## gaseous Si(CH3)3(OSiH2OSiH2OCH3)
ωB97X-D3(BJ) results
dipole moment: 1.14 D